First-principles data

Compound	Symmetry	System	Theory	Remark	Effective mass of electrons [m₀]
In$_2$MoO$_6$	P$\bar{3}$1m	-	DFT-PBEsol	doubtful	1.09
ordered InGa0.5Al0.5O3	R3	-	DFT (r2SCAN)	-	0.24
AlO$_3$Y	R32	-	DFT-PBE	-	0.48
InN$_3$ScY	Cm	[001]–[010] shear strain: +4.5%	DFT (r2SCAN)	-	0.39
Ge$_2$MgO$_6$Zn	Pmc2$_1$	-	DFT (LDA)	-	0.27
AsBrPbSr	Pmm2	-	PBE+D3+SOC	doubtful	0.97
orthorhombic GeS	-	uniaxially strained by +2% along [001]	rev-vdW-DF2	doubtful	0.27
BN$_6$Sc$_2$Y$_3$	P2/m	-	DFT (r2SCAN)	-	0.30
Li$_2$Se$_4$SnZn	I$\bar{4}$	(001)-plane biaxial strain: -1%	DFT-PBE	-	0.25
BiCr$_4$LiO$_8$	I$\bar{4}$m2	+3.6% strain along the [100] axis, no transverse cell relaxation	DFT-PBEsol	-	0.78
LiNaO$_6$Ta$_2$	R3	-	mBJ	doubtful	1.08
Mg5Zn2O7	C2/m	+1.5% uniaxial strain along [010]	DFT (r2SCAN)	-	0.34
PbSSeSn	Amm2	uniaxially strained by +1.6% along [100]	r2SCAN+rVV10	-	0.22
KSc2AgO4	C2/m	-	DFT-PBEsol	-	0.54
AlGa$_7$N$_8$	Cm	uniaxially strained by -1% along [010]	DFT-PBE	-	0.18
Cl$_{12}$Cs$_4$GeTi	R$\bar{3}$m	pressurized to 2 GPa	DFT-PBE	doubtful	1.69